{"formula": "W diffusion along the coincidence interface of Ru(0001) with Al-terminated α-Al2O3(0001)", "case": "matched at 3:1 surface cells, rotated by 30°, Al2O3 strained by -1.6% and -1.6%", "xc": "DFT (r2SCAN)", "remark": "this method missed its lab check; an idealized interface; not relaxed in its magnetic state; the cell's two interfaces act on each other across the thin layer", "energy of the pair of substitutional W and a vacancy on Ru sites above the most stable state of W there [eV]": 0.94}